DFT results

According to r2SCAN meta-GGA, L12 Pt3Ga [Pm-3m] has a total DOS at the Fermi energy calculated with SOC of 0.60 per eV per atom. According to r2SCAN meta-GGA, Na2LaPaS4 [P2/m] has a total DOS at the Fermi energy calculated with SOC of 0.33 per eV per atom.